Calculated properties

r²SCAN with HSE06 band edges gives a Dy_Er center in ErMoO₄F in P2₁/c (growth conditions giving the lowest defect formation energy) a formation energy with Fermi level at valence band top (charge 0) of -0.01 eV.

HSE06 gives the Re_W–v_Se complex in 2H-WSe₂ (remark: the donor level of Re_W is probably too deep) a binding energy (positive if they attract) (Fermi level at the valence band's top) of 0.00 eV, a binding energy (positive if they attract) (Fermi level at mid-gap) of 0.42 eV, a binding energy (positive if they attract) (Fermi level at the conduction band's bottom) of 0.89 eV and a binding energy (positive if they attract) (between neutral defects) of 0.78 eV.

HSE06 predicts that the (100) TiS₃ surface in P2₁/m (outermost layer S, subsurface S and Ti, from the bulk band edges) has an ionization potential of 5.62 eV.

r²SCAN with HSE06 band edges gives an Al_Si center in petedunnite (CaZnSi₂O₆) in C2/c a zero phonon line (electron capture at charge 0) of 4.45 eV, a relaxation energy (electron capture at charge 0) of 1.18 eV, a mean phonon energy (electron capture at charge 0) of 68 meV, a lower bound on the Huang Rhys factor (electron capture at charge 0) of 17.3, a classical barrier to nonradiative capture (electron capture at charge 0) of 2.28 eV and an emission peak if radiative (electron capture at charge 0) of 3.27 eV.

r²SCAN+rVV10 with HSE06 band edges predicts that a Mg_Al center in ordered In₀.₈₇₅Al₀.₁₂₅P in F-43m (growth conditions giving the lowest defect formation energy) has a formation energy with Fermi level at valence band top (charge 0) of 0.95 eV and a formation energy with Fermi level at valence band top (charge -1) of 1.01 eV.

r2SCAN gives the (100) Rh₃P₂ surface in P-4m2 (outermost layer RhP, subsurface Rh₂P and, on the other side, outermost layer Rh₂P, subsurface RhP) a mean surface energy of 1.71 J/m² and a mean tensile surface stress averaged over directions of 0.5 N/m.

r²SCAN with HSE06 band edges predicts that Al on Ge's site in α-Ga4GeO8 in C2/m has an emission width at 300 K (electron capture at charge 0) of 0.69 eV.

HSE06 predicts that a C_O center in Y₂SiO₅ in P2₁/c (4e (0.29, 0.07, 0.34)) has a transition level above valence band (+4/+3) of 2.43 eV, a transition level below conduction band (+4/+3) of 4.09 eV, a transition level above valence band (-1/-2) of 3.99 eV and a transition level below conduction band (-1/-2) of 2.53 eV.

r2SCAN gives N and W on each other's sites in WN in Pm-3m (charge: 0) (remark: ends as another defect, in which an exchanged atom lies far from the site that it was given) an energy to exchange two nearby atoms of 5.42 eV.

r2SCAN predicts that BaSbF6 in C2/m has a net magnetic moment of 0.00 μB per atom.

r2SCAN predicts that Pd migration by the interstitial mechanism in Si2N2O in Cmc21 (orthorhombic, charge 0) has a migration barrier (along [0 0 1]) of 0.44 eV.

DD-RSH-CAM gives a Mn_Li center in tetragonal LiBO₂ a transition level above valence band (-3/-4) of 11.46 eV and a transition level below conduction band (-3/-4) of 0.24 eV.

RPA+ on HSE06's orbitals gives interstitial S (Sᵢ) diffusion in GaSb (net charge 0) (remark: The final single points moved r2SCAN's barrier by -0.23 eV, so it depends on the k-points, or on which electronic state a run finds) a migration barrier (in all three dimensions) of 0.82 eV.

r²SCAN+rVV10 with HSE06 band edges gives a Cl_S center in GeS in P2₁/m (growth conditions giving the lowest defect formation energy) (remark: The perfect crystal gains by a distortion that a defect or a carrier set off in another calculation, so it is probably unstable at 0 K, and these numbers are for the undistorted form) a formation energy with Fermi level in mid gap of 0.81 eV.

r2SCAN predicts that the (201) Mg₈Ir₂Au surface in C2/m (outermost layer Mg, subsurface Mg and Mg) has a work function of 3.40 eV.

r²SCAN+rVV10 with HSE06 band edges gives As on Se's site in CuAlP2Se6 in R3 (site 9b at 0.03 0.65 0.98) a transition level above valence band (+1/0) of 0.51 eV, a transition level below conduction band (+1/0) of 1.76 eV, a transition level above valence band (0/-1) of 1.19 eV and a transition level below conduction band (0/-1) of 1.07 eV.